{"compound": "Ba2Sr2Ag4Sb3As", "space_group": "Cm", "method": "HSE06", "energy of mixing from BaSrAg2Sb2 and BaSrAg2As2 in the P-3m1 structure [meV/atom]": 8.481}